Task: estimate the DFT-r2SCAN result for Ba3Ta4O12 (No. 229).
Answer: net magnetic moment 0.00 μB per atom

Q: What does DFT-r2SCAN give for RbCO2F (No. 11)?
A: The volume is 18.2 Å³ per atom.

Task: estimate the DFT-r2SCAN result for Zr3NiO (Cmcm).
Answer: calculated band gap 0.00 eV

Q: What does DFT-r2SCAN give for ZrNiIr (No. 194)?
A: The bulk modulus is 221 GPa.

Task: estimate the DFT-r2SCAN result for MnSn2 (manganese distannide) (No. 140).
Answer: shear modulus 42 GPa and Young's modulus 101 GPa

Task: estimate the DFT-r2SCAN result for the (100) facet of AgAsO2 (No. 4).
Answer: ionization potential 5.38 eV

Q: What does DFT-HSE06 give for BaZn2F6 (P-31m)?
A: The calculated band gap is 7.12 eV.

Task: estimate the DFT-r2SCAN result for Zr2CuGeSi3 (No. 63).
Answer: net magnetic moment 0.00 μB per atom